According to PBEsol, tetragonal CdIn3Ga8 (space group P-4m2) has a calculated band gap of 0.0 eV.
At the r²SCANh level, tetragonal ordered Mg0.5Zn0.5O (space group P4/mmm) (+1% uniaxial deformation along [110]) shows a calculated band gap of 3.2 eV. Measurements on Mg0.5Zn0.5O (alloy) find a band gap of 4.5 eV (film, metastable solid solution).